Calculated properties

CsCu2I3 (space group Cmcm), +1.5% biaxial strain in the (010) plane | PBE | direction-averaged hole mass mh (harmonic mean) 1.454 m0
AlIn2O6Sc (space group R3, No. 146), +2% uniaxial strain parallel to [0001] | RPBE (remark: doubtful) | direction-averaged hole mass mh (harmonic mean) 2.137 m0
Pb3S2Se (space group I4/mmm, No. 139), under biaxial strain of +2.4% in the (001) plane | WC | direction-averaged hole mass mh (harmonic mean) 0.155 m0
spinel lithium orthomolybdate | PBE (remark: doubtful) | direction-averaged hole mass mh (harmonic mean) 1.732 m0
Pb3SnTe4 (space group P4/mmm, No. 123), under biaxial strain of -1.2% in the (001) plane | AM05 | direction-averaged hole mass mh (harmonic mean) 0.059 m0 | E_strained − E_unstrained 4.049 meV per atom | mean in-plane normal stress in the tension-positive convention -1.692 GPa
natrite (disodium carbonate), under biaxial strain of -1.5% in the (001) plane | mBJ (remark: doubtful) | direction-averaged hole mass mh (harmonic mean) 3.889 m0
WMoSe2Te2 (space group P-6m2), -2.4% biaxial strain in the (0001) plane | rev-vdW-DF2 | direction-averaged hole mass mh (harmonic mean) 0.561 m0 | mean in-plane normal stress in the tension-positive convention -4.851 GPa
CdMgO6Sn2 (space group R3, No. 146) | PBE | direction-averaged hole mass mh (harmonic mean) 2.336 m0
trirutile-type magnesium ditantalate, -1.6% uniaxial strain parallel to [001] | PBEsol | direction-averaged hole mass mh (harmonic mean) 2.112 m0 | E_strained − E_unstrained 3.159 meV per atom | axial stress under uniaxial loading (tensile positive) -5.469 GPa
Pb2TiHfO6 (space group P4/mmm) | AM05 | direction-averaged hole mass mh (harmonic mean) 0.425 m0
ordered Mg0.375Zn0.625Te (space group Pmm2, No. 25), Pmm2 chemical order, 54% hetero-pairs | PBEsol | direction-averaged hole mass mh (harmonic mean) 0.254 m0
Sc5AlIn2N8 (space group P2), -0.75% biaxial strain in the (001) plane | PBEsol | direction-averaged hole mass mh (harmonic mean) 0.636 m0 | E_strained − E_unstrained 2.003 meV per atom | mean in-plane normal stress in the tension-positive convention -3.644 GPa
Nb2O10TaV (space group Pm, No. 6), +2% uniaxial strain parallel to [010] | PBEsol+U (remark: doubtful: the differences between the cells may be largely numerical noise or rounding) | direction-averaged hole mass mh (harmonic mean) 2.441 m0
GeLi8O8Ti (space group Amm2, No. 38), keeping the Li8SiGeO8 lattice | PBE (remark: doubtful) | direction-averaged hole mass mh (harmonic mean) 2.318 m0
AlGe2O6Ta (space group Fm-3m, No. 225) | vdW-DF-C09 (remark: doubtful) | direction-averaged hole mass mh (harmonic mean) 1.443 m0
LiNbO3-type ZnGeO3 (space group R3c) | TPSS | direction-averaged hole mass mh (harmonic mean) 2.593 m0
Cd5Te6Zn (space group P3m1, No. 156) | LDA | direction-averaged hole mass mh (harmonic mean) 0.163 m0
Cd2O8SSe (space group Amm2, No. 38) | PBE+U | direction-averaged hole mass mh (harmonic mean) 1.587 m0
S5SeSn3 (space group Cm, No. 8), strained +2.25% in shear between [100] and [010] | PBE+D3(BJ) (remark: doubtful) | direction-averaged hole mass mh (harmonic mean) 0.810 m0
AlCu2InO4 (space group P2/m, No. 10), -2.4% equibiaxial strain in (001), other strain components zero | PBE | direction-averaged hole mass mh (harmonic mean) 1.094 m0 | E_strained − E_unstrained 13.89 meV per atom | mean in-plane normal stress in the tension-positive convention -7.641 GPa
Lu2InGaO6 (space group P-3m1) | mBJ | direction-averaged hole mass mh (harmonic mean) 1.234 m0
BaO6PbZr2 (space group Amm2, No. 38), external pressure of 3 GPa | r2SCAN (remark: doubtful) | direction-averaged hole mass mh (harmonic mean) 1.645 m0
Na6O8SiW (space group P2, No. 3), under biaxial strain of -1% in the (100) plane | r2SCAN (remark: doubtful) | direction-averaged hole mass mh (harmonic mean) 3.201 m0
Cd3STe5Zn3 (space group Cm, No. 8), -1.5% equibiaxial strain in (001), other strain components zero | PBEsol | direction-averaged hole mass mh (harmonic mean) 0.194 m0 | mean in-plane normal stress in the tension-positive convention -1.769 GPa